DFT results

| compound | space group | case | theory | remark | electron band mass [m_0] |
|---|---|---|---|---|---|
| Sb2OS2 | C2/m, monoclinic | - | optB88-vdW | - | 0.38 |
| InCd2SbS4Br2 | Cm, monoclinic | - | PBEsol | - | 0.34 |
| W3S4Se2 | Cm, monoclinic | - | PBE+D3(BJ) | - | 0.54 |
| Cd5PbSe2S3Te | Cm, monoclinic | - | PBEsol | - | 0.28 |
| Al3In2As3P2 | Imm2, orthorhombic | - | PBE+D3 | - | 0.33 |
| 1T-HfS2 | P-3m1, trigonal | nanosheet, 2 ML | optB88-vdW | - | 0.47 |
| Sn3Ge5S4Se4 | Pm, monoclinic | - | r2SCAN+rVV10 | doubtful: differences from other cells or methods may come from unequal k-meshes, smearings or other settings | 0.45 |
| SnGeSi2O8 | C2, monoclinic | - | LDA | - | 0.52 |